Simulation summary

Formula	System	Theory	WF [eV]
ThC	(001) film, about 8 Å thick	hybrid DFT (HSE06)	2.99